Calculations on GdAgTe2 (No. 113) with MS0 yield a net spin moment of 0.00 μB/atom.
Calculations on SrCo2In2 (No. 139) (on the lattice of SrIr2In2) with AM05 yield a net spin moment of 0.37 μB/atom.